Calculated properties

HfRhPdAl in F-43m, #216
functional: r2SCAN
ħω_p (intraband, unscreened): 4.79 eV
lowest-energy plasmon: 15.74 eV
solar absorptivity of the opaque material: 46 %
T_vis of a 10 nm film: 44 %
average interband ε₂ between 800 and 2500 nm: 28

La2Au in C2/m
functional: r2SCAN
ħω_p (intraband, unscreened): 3.11 eV
minimum Drude plasma frequency over polarization directions: 2.83 eV
lowest-energy plasmon: 10.87 eV
−Re(ε)/Im(ε) at a wavelength of 633 nm: 0.72
solar absorptivity of the opaque material: 32 %
T_vis of a 10 nm film: 26 %

Rh6In5Ga in Cmmm
functional: r2SCAN
ħω_p (intraband, unscreened): 4.72 eV
minimum Drude plasma frequency over polarization directions: 4.62 eV
lowest-energy plasmon: 12.99 eV
solar absorptivity of the opaque material: 47 %
T_vis of a 10 nm film: 31 %
hyperbolic bandwidth: 0.00 eV

LaYRuCu in F-43m, #216
functional: r2SCAN
ħω_p (intraband, unscreened): 4.68 eV
lowest-energy plasmon: 11.31 eV
−Re(ε)/Im(ε) at a wavelength of 633 nm: 0.05
solar absorptivity of the opaque material: 42 %
T_vis of a 10 nm film: 26 %
average interband ε₂ between 800 and 2500 nm: 32

NbMoGe in Pnma, #62
functional: r2SCAN
ħω_p (intraband, unscreened): 3.68 eV
minimum Drude plasma frequency over polarization directions: 3.11 eV
lowest-energy plasmon: 20.94 eV
solar absorptivity of the opaque material: 41 %
T_vis of a 10 nm film: 20 %
hyperbolic bandwidth: 0.00 eV

CaBi2O5 in Cmcm
functional: r2SCAN
ħω_p (intraband, unscreened): 2.96 eV
minimum Drude plasma frequency over polarization directions: 0.69 eV
lowest-energy plasmon: 1.99 eV
interband absorption onset energy: 0.30 eV
photon-energy span of the clear window above the plasmon: 0.31 eV
solar absorptivity of the opaque material: 69 %

PrIr2B2 in Fddd
functional: r2SCAN
ħω_p (intraband, unscreened): 3.93 eV
minimum Drude plasma frequency over polarization directions: 3.16 eV
lowest-energy plasmon: 12.51 eV
solar absorptivity of the opaque material: 52 %
T_vis of a 10 nm film: 35 %
hyperbolic bandwidth: 0.00 eV

Pd3Sn in Pmmn, #59
functional: r2SCAN
ħω_p (intraband, unscreened): 6.08 eV
minimum Drude plasma frequency over polarization directions: 5.24 eV
−Re(ε)/Im(ε) at a wavelength of 633 nm: 0.42
solar absorptivity of the opaque material: 35 %
T_vis of a 10 nm film: 30 %
hyperbolic bandwidth: 0.00 eV